Q: What does GGA-PBE give for a slab cut parallel to the (11-20) plane of YGa2 (thickness ~13 Å, Si replacing the outermost Ga atoms)?
A: The work function is 4.06 eV.